DFT results

With r2SCAN, we obtain for orthorhombic LaY2Ge4(001) surface in Immm an E_surf of 0.86 J/m².

Calculations on pyrite-type IrO2 with r2SCAN+rVV10 yield a G-modulus of 161 GPa and a Young's modulus E of 415 GPa.

Calculations on ScInS3 in I41/amd with r2SCAN yield an enthalpy of formation of -1.45 eV per atom.

With an estimate of Ce³⁺'s light (r2SCAN+U ΔSCF and a learned potential's force constants, scaled to measurement), we obtain for BaMg(CO3)2 in R-3c an estimated Ce³⁺ 5d→4f emission energy of 3.57 eV.